Simulation summary

Crystal; Case; Theory; Remark; Result
(010)-oriented freestanding β-Ga2O3 (C2/m) film 7 cation layers thick; indexed on a 12.2 × 3.0 × 5.8 Å cell, bare; r2SCAN+rVV10; "not checked against measurements; the k-mesh can miss a band edge"; electron affinity (from the bulk band edge, mean of both faces) 5.53 eV
free-standing (111) slab of polar orthorhombic (Pca21) Hf0.5Zr0.5O2 with 5 cation layers; polar axis c, Hf and Zr in alternate planes, with 4 × (O replaced by NH) on each face per 45 Å² cell; r2SCAN+rVV10; "not checked against measurements; sensitive to the arrangement of H; the k-mesh can miss a band edge"; electron affinity (from the bulk band edge, polarization's negative face) 1.56 eV
free-standing rutile (P42/mnm) TiO2(110) slab with 6 cation layers; 2×1 cell, bare, doped with 1 Ce for Ti per 38 Å² cell, dopants in the second cation layer; one-shot HSE06 on r2SCAN+rVV10 orbitals and geometries; "not checked against measurements; one-shot gaps come out too wide in this compound; the k-mesh can miss a band edge"; "electron affinity (face near the dopants) 4.72 eV; electron affinity (far face) 4.33 eV; calculated band gap (counting any surface states) 4.0 eV"
free-standing rutile (P42/mnm) TiO2(110) slab with 6 cation layers; 2×1 cell, bare, doped with 1 Zr for Ti per 38 Å² cell, dopants in the middle layers; one-shot HSE06 on r2SCAN+rVV10 orbitals and geometries; "not checked against measurements; one-shot gaps come out too wide in this compound; the k-mesh can miss a band edge"; "electron affinity (face with the higher vacuum level) 4.54 eV; electron affinity (face with the lower vacuum level) 4.33 eV; calculated band gap (counting any surface states) 3.9 eV"
unsupported (100) thin film of fluorite-structured CeO2 (Fm-3m) with 6 cation layers; with 1 × (O replaced by NH) on each face per 29 Å² cell; one-shot HSE06 on r2SCAN+rVV10 orbitals and geometries; "not checked against measurements; sensitive to the arrangement of H; one-shot gaps come out too wide in this compound; the k-mesh can miss a band edge"; "electron affinity (mean of both faces) 2.91 eV; calculated band gap (counting any surface states) 3.1 eV"
free-standing ZrO2 slab (parent phase: non-polar orthorhombic Pbcn, orientation: (010), cation layers: 8); indexed on a 5.0 × 5.6 × 5.2 Å cell, bare; HSE06 on r2SCAN+rVV10 geometries; "not checked against measurements; the Pbcn crystal isn't quite a minimum; it may have no barrier to the lower form; only metastable; the k-mesh can miss a band edge"; electron affinity (from the bulk band edge, mean of both faces) -0.43 eV
vacuum-separated HfO2 (112) slab containing 8 cation planes and constructed from the tetragonal structure (space group P42/nmc); indexed on a 3.6 × 3.6 × 5.2 Å cell, with 1 × (O replaced by NH) on each face per 36 Å² cell; r2SCAN+rVV10; "not checked against measurements; it may have no barrier to the lower form; sensitive to the arrangement of H; only metastable; the k-mesh can miss a band edge"; electron affinity (from the bulk band edge, mean of both faces) 1.35 eV
free-standing (110) thin film of cubic zinc blende GaN (space group F-43m), 10 cation layers thick; indexed on a 4.5 × 4.5 × 4.5 Å cell, 2×2 cell, with 6 H2O taken up on each face per 57 Å² cell; one-shot HSE06 on r2SCAN+rVV10 orbitals and geometries; "not checked against measurements; some molecules are loosely bound and turn easily; sensitive to the arrangement of H; the k-mesh can miss a band edge"; electron affinity (from the bulk band edge, mean of both faces) 2.78 eV
free-standing rutile (P42/mnm) TiO2(110) slab with 6 cation layers; 2×1 cell, bare, doped with 1 Be for Ti and 1 O vacancy per 38 Å² cell, dopants in the second cation layer; one-shot HSE06 on r2SCAN+rVV10 orbitals and geometries; "not checked against measurements; one-shot gaps come out too wide in this compound; the k-mesh can miss a band edge"; "electron affinity (face near the dopants) 4.38 eV; electron affinity (far face) 4.34 eV; calculated band gap (counting any surface states) 4.0 eV"
a free-standing (0001) film of 6 cation layers cut from wurtzite (P63mc) ZnO; 2×2 cell, with 2 × (OH⁻ added on the positive face and H⁺ added on the negative face) per 36 Å² cell; r2SCAN+rVV10; "not checked against measurements; sensitive to the arrangement of H; the k-mesh can miss a band edge"; "electron affinity (from the bulk band edge, polarization's positive face) 3.14 eV; electron affinity (from the bulk band edge, polarization's negative face) 3.66 eV"